Computed values

* Fe$_6$Ge$_2$Si (P-62m, #189): r2SCAN highest mode slope 3.0 cm-1/GPa, highest mode Gruneisen parameter 1.16, least Gruneisen parameter of modes from 50 cm-1 1.0, bulk modulus 172 GPa
* Heusler ScPd$_2$Al (Fm-3m, #225): r2SCAN highest mode slope 3.4 cm-1/GPa, highest mode Gruneisen parameter 1.81, least Gruneisen parameter of modes from 50 cm-1 1.81, bulk modulus 142 GPa
* B1 LaP: r2SCAN+rVV10 highest mode slope 3.9 cm-1/GPa, highest mode Gruneisen parameter 1.90, least Gruneisen parameter of modes from 50 cm-1 1.9, bulk modulus 78 GPa [measured: bulk modulus 67 GPa]
* KLiYF$_5$ (P2$_1$/c, #14): r2SCAN highest mode slope 2.0 cm-1/GPa, highest mode Gruneisen parameter 0.19, least Gruneisen parameter of modes from 50 cm-1 -0.1, bulk modulus 54 GPa
* SrBe$_2$N$_2$ (I4/mcm, #140): r2SCAN highest mode slope 9.2 cm-1/GPa, highest mode Gruneisen parameter 0.86, least Gruneisen parameter of modes from 50 cm-1 -0.1, bulk modulus 98 GPa
* rutile NbO$_2$: r2SCAN highest mode slope 6.5 cm-1/GPa, highest mode Gruneisen parameter 2.61, least Gruneisen parameter of modes from 50 cm-1 -10.2, bulk modulus 257 GPa [measured: NbO2 (I41/a): bulk modulus 235 GPa]
* Co(VO)2(PO4)2·4H2O (P-1): r2SCAN+U highest mode slope -7.2 cm-1/GPa, highest mode Gruneisen parameter -0.16, least Gruneisen parameter of modes from 50 cm-1 -2.5, bulk modulus 79 GPa
* alpha-ZnP$_2$O$_6$ (C2/c, #15): r2SCAN highest mode slope 4.8 cm-1/GPa, highest mode Gruneisen parameter 0.32, least Gruneisen parameter of modes from 50 cm-1 -0.8, bulk modulus 84 GPa
* ScHf6N8 (Fm-3m): r2SCAN highest mode slope 3.8 cm-1/GPa, highest mode Gruneisen parameter 1.54, least Gruneisen parameter of modes from 50 cm-1 0.55, bulk modulus 253 GPa
* OsCl$_4$ (Cmmm, #65): r2SCAN+rVV10 highest mode slope 7.1 cm-1/GPa, highest mode Gruneisen parameter 0.34, least Gruneisen parameter of modes from 50 cm-1 0.1, bulk modulus 18 GPa
* B19 TiAu martensite: r2SCAN highest mode slope 2.1 cm-1/GPa, highest mode Gruneisen parameter 1.50, least Gruneisen parameter of modes from 50 cm-1 0.4, bulk modulus 145 GPa
* Ba4GeP (P4/mmm): r2SCAN highest mode slope 11.3 cm-1/GPa, highest mode Gruneisen parameter 1.66, least Gruneisen parameter of modes from 50 cm-1 -0.8, bulk modulus 27 GPa
* SrIrGe3 (I4mm): r2SCAN highest mode slope 4.5 cm-1/GPa, highest mode Gruneisen parameter 1.83, least Gruneisen parameter of modes from 50 cm-1 1.1, bulk modulus 95 GPa
* Ni$_4$TiGeO$_8$ (F-43m, #216): r2SCAN+U highest mode slope 4.4 cm-1/GPa, highest mode Gruneisen parameter 1.15, least Gruneisen parameter of modes from 50 cm-1 0.05, bulk modulus 201 GPa
* SrAu$_2$Ga$_2$ (P4/nmm, #129): r2SCAN highest mode slope 6.2 cm-1/GPa, highest mode Gruneisen parameter 2.61, least Gruneisen parameter of modes from 50 cm-1 0.7, bulk modulus 77 GPa
* Bi$_3$FeO$_7$ (P2$_1$, #4): r2SCAN+U highest mode slope 5.5 cm-1/GPa, highest mode Gruneisen parameter 0.88, least Gruneisen parameter of modes from 50 cm-1 -2.8, bulk modulus 101 GPa